Simulation summary

SrAg2Al2 [I4/mmm]
functional: MACE-MPA-0 (machine-learned potential)
G_H: 19.58 GPa
E_Hill: 52.26 GPa
elastic stiffness coefficient c11: 72.94 GPa
elastic stiffness coefficient c12: 37.77 GPa
elastic stiffness coefficient c13: 45.72 GPa
elastic stiffness coefficient c33: 70.72 GPa

Fe3 In2 Ni3 Pt8 [Fmm2, #42]
functional: r2SCAN+rVV10
computed electronic band gap: 0.00 eV

HfNb5C4 [C2/m]
functional: SevenNet-0 (machine-learned potential)
lowest q = 0 optical phonon frequency ν_opt (minus sign if imaginary): 108.0 1/cm

Nb1 Ta1 W2 [Immm, #71]
functional: HSE06
atomic volume: 16.7 Å³ per atom

delta-tungsten carbide, Se(C) center, 1 in 18
functional: PBEsol
density of states N(E) averaged over approximately E_F ± 0.4 eV: 0.124 states/eV per atom

PtTe [R-3m], Mo substituting for Pt, 1 in 14
functional: HSE06
remark: doubtful: it includes the strain energy of another functional's geometry
substitutional energy: 1.75 eV

Al3 Ir1 Mg2 [R-3m, #166], neutral H(i) center, 24-atom cell, from the pure elements
functional: HSE06
remark: doubtful: it includes the strain energy of another functional's geometry
defect formation enthalpy ΔH_f: 0.47 eV

ScCuIn [P63/mmc], neutral Sc interstitial, 36-atom cell, from the pure elements
functional: PBEsol
defect formation enthalpy ΔH_f: 1.40 eV